DFT results

We ran r2SCAN+rVV10 on the lithium aluminum tantalum selenide Li₆AlTa₂₄Se₄₉ [Cm, No. 8] and found that its computed band gap is 0.0 eV. When Ba₂Ca(BO₃)₂ [C2/m, No. 12] is calculated with HSE06, the computed band gap is 5.9 eV. We ran r2SCAN+rVV10 on Ag₂BeSiSe₄ [I-4, No. 82] and found that its computed band gap is 1.9 eV. When GeSi₂O₆ [C2/c, No. 15] is calculated with DD-r2SCANH with spin-orbit coupling, the computed band gap is 9.3 eV. We ran r2SCANh on Zn₁₂PbSn₅Si₆P₂₄ [C2, No. 5] and found that its computed band gap is 1.7 eV. We ran G0W0 with spin-orbit coupling on Hg₃O(AsO₄) [P2₁/c, No. 14] and found that its computed band gap is 3.0 eV. When Si₇C₇F [P-3m1, No. 164] is calculated with r2SCAN+rVV10, the computed band gap is 1.6 eV. When the hafnium iron silicide HfFe₆Si₆ [Immm, No. 71] is calculated with r²SCAN, the computed band gap is 0.0 eV. When the actinium sulfide Ac₂S₃ [Pnma, No. 62] is calculated with HSE06, the computed band gap is 2.0 eV. When the titanium tin oxide TiSn₂O₆ [P-42₁m, No. 113] is calculated with HSE06, the computed band gap is 3.3 eV. When GaNbO4 [C2/m] is calculated with HSE06, the computed band gap is 5.2 eV. We ran HSE06+D3 on LaGeSe₃ [R-3, No. 148] and found that its computed band gap is 1.8 eV. When ordered Mg₀.₈Zn₀.₂O [C2/c, No. 15] is calculated with HSE06, the computed band gap is 5.2 eV. We ran r2SCAN+rVV10 on KNaAgSbS₄ [I-4, No. 82] and found that its computed band gap is 1.5 eV. In the lab, V2O5 (Pmmn) shows a band gap of 2.2 eV. When α-V₂O₅ [Pmmn, No. 59] is calculated with GW (G0W0@r2SCAN), the computed band gap is 3.4 eV. When ZnAl2GeN4 [Pmn21] is calculated with HSE06, the computed band gap is 4.4 eV. When LiSrYMg₃N₄ [P2₁/m, No. 11] is calculated with HSE06, the computed band gap is 3.0 eV. We ran HSE06 on ScF3 [Pnma] and found that its computed band gap is 8.3 eV. We ran LDA on the magnesium scandium hafnium nitride Mg₆ScHf₅N₁₂ [P2/m, No. 10] and found that its computed band gap is 0.0 eV. We ran HSE06 on the titanium nickel copper hydride TiNi₁₅Cu₁₄H₁₆ [P1, No. 1] and found that its computed band gap is 0.0 eV. When Ca₄GeSiO₈ [P2₁/m, No. 11] is calculated with HSE06, the computed band gap is 5.5 eV. When Cd₁₆Ga₁₆O₁₅N₁₆Te [P1, No. 1] is calculated with HSE06, the computed band gap is 1.3 eV. We ran HSE06 on Ti₄SiN₃ [P6₃/mmc, No. 194] and found that its computed band gap is 0.0 eV. We ran HSE06 on PbAsO₂Cl [P2₁2₁2₁, No. 19] and found that its computed band gap is 4.5 eV.